Simulation summary

r²SCAN gives an O atom (bonded to 1 In and 2 Zn; 3.51 Å from the defect) at an O vacancy (charge +2; the missing O was bonded to 2 In and 1 Zn; nearest metals Zn at 2.4 Å, Zn at 2.8 Å, In at 2.9 Å, Ga at 3.9 Å and Zn at 4.0 Å) in amorphous InGaZnO4 of low density (4.75 g/cm³) (remark: not checked against measurements; a learned potential made the glass; includes a lasting rearrangement of the glass; without the cell's charged background, about 0.2 eV higher per unit of positive charge; with the core hole its sign may differ) an initial-state O 1s binding energy relative to the average for oxygen in the defect-free film of -0.37 eV and a ΔE$_B$(O 1s, initial state) with respect to the same site in the defect-free cell of 0.07 eV.